First-principles data

According to r2SCAN+rVV10, the reaction Ti(OiPr)4 → Ti(OiPr)3* + OiPr* (dissociative adsorption) on uncovered TiN(100) surface (surface cell area 1.16 nm²) (remark: a structure isn't fully relaxed; crowded by its periodic images) has a Bader charge of the reacting N atom at the transition state of -1.75 e and a Bader charge of the reacting O atom at the transition state of -1.21 e.

At the r2SCAN+rVV10 level, the reaction N2H4 → NHNH2* + H* (dissociative adsorption) on Cu(100) clean surface (surface cell area 1.01 nm²) shows a Bader charge of the reacting N atom at the transition state of -0.70 e and a Bader charge of the reacting H atom at the transition state of -0.04 e.